Simulation summary

Within r2SCAN+rVV10, Li2Te·2H2O (Cmmm) is found to have a bulk modulus of 26 GPa.
C8 Ge1 Lu4 Nb4 Zr2 (P2/m) was studied in r2SCAN, where its total magnetic moment per atom equals 0.0 Bohr magnetons per atom.